Simulation summary

Calculations on ordered Hg0.25Zn0.75S0.25Te0.75 (R3m) with LDA (remark: doubtful: it includes the strain energy of another functional's geometry) yield a formation enthalpy of -0.28 eV/atom.
With SCAN, we obtain for SnPtS4 (Imma) a formation enthalpy of -0.51 eV/atom.
With MACE-MPA-0 (machine-learned potential), we obtain for NiIn4Ag (P4/mmm) a min. optical phonon freq. at Γ (imag. as negative) of -27.65 1/cm.
Calculations on HgPb3Se2Te2 (Cmmm) with TPSS yield a computed band gap of 0.00 eV.
Calculations on PdNi2 (C2/m) with PBEsol yield a magnetization M of 0.56 μB per atom.
Calculations on Cu2HPTe4 (P1) with LDA (remark: doubtful) yield a V/N of 22.8 Å^3/atom.
With r2SCAN, we obtain for SrCu2BiF8 (P-1) a mass density of 5.563 g/cm³, a mean distance to the closest neighbouring atom of 2.058 Å, a cell length a of 4.049 Å, a b lattice parameter of 5.394 Å, a c-axis length of 8.035 Å and a mean distance between the copper site and the 4 closest atoms of 2.003 Å.
With LAK, we obtain for YSc2InC (P4/mmm) (remark: doubtful: it includes the strain energy of another functional's geometry) a formation enthalpy of -0.70 eV/atom.
Calculations on V9Cr4 (R-3m) (on the lattice of V9W4) with r2SCAN (remark: doubtful) yield a magnetization M of 0.02 μB per atom.
Calculations on AgAu2InSn2 (P-4m2) with r2SCAN yield an electronic density of states near the Fermi level (within about 0.2 eV) of 0.316 states/eV per atom.
Calculations on WC-type TaN (-3.6% biaxial strain in the (10-10) plane, other dimensions held) with r2SCAN yield an electronic density of states near the Fermi level (within about 0.2 eV) of 0.022 states/eV per atom, an E(ε) − E(0) of 88.58 meV atom⁻¹ and a mean in-plane stress σ_∥ (positive = tensile) of -39.87 GPa.
With PBEsol, we obtain for LaBiSc2O6 (Pmn2_1) a formation enthalpy of -3.05 eV/atom.